DFT results

Ni2CoSi6 (space group P-3m1) / PBE / ΔHf: -0.41 eV per atom